Simulation summary

1. Br2 Cd1 I2 Pb1 (C2/m, monoclinic), 2D form, thickness of 2 layers: rVV10 cleavage energy E_cl 0.3 J m-2
2. Nb1 S1 Se3 W1 (Pmn2_1, orthorhombic), 2D form, 1L: rVV10 cleavage energy E_cl 0.5 J m-2
3. Hf2 Se6 Ta1 (C2/m, monoclinic), 2D form, thickness of 2 layers: rVV10 cleavage energy E_cl 0.4 J m-2
4. Bi2 O1 S2 (C2/m, monoclinic), 2D form, 1L: SevenNet-l3i5+D3(BJ) (machine-learned potential) cleavage energy E_cl 0.5 J m-2
5. Bi2 Se2 Te1 (R3m, rhombohedral), 2D form, 1L: HSE06+D3 cleavage energy E_cl 0.2 J m-2
6. Cl1 Sb1 Se1 (C2/m, monoclinic), 2D form, thickness of 2 layers: PET-MAD-S 1.6+D3(BJ) (machine-learned potential) cleavage energy E_cl 0.3 J m-2
7. alpha-ZrNCl (Pmmn), sheet, 3 layers: CHGNet 0.3.0+D3(BJ) (machine-learned potential) cleavage energy E_cl 0.2 J m-2
8. CdI2-type VBr2 (P-3m1), sheet, 4 layers: rVV10 (remark: not the ground state) cleavage energy E_cl 0.3 J m-2
9. SnTeS4 (C2/m), sheet, 3 layers: HSE06+D3 cleavage energy E_cl 0.2 J m-2
10. Hf3S2Se3Te (Cm), sheet, 2 layers: r2SCAN+D3(BJ) cleavage energy E_cl 0.3 J m-2
11. As1 S6 Sb3 (Pmc2_1, orthorhombic), 2D form, thickness of 2 layers: rVV10 cleavage energy E_cl 0.5 J m-2
12. ZrGeSSe3 (Cmc21), sheet, 1 layer: PET-OMat-S+D3(BJ) (machine-learned potential) cleavage energy E_cl 0.4 J m-2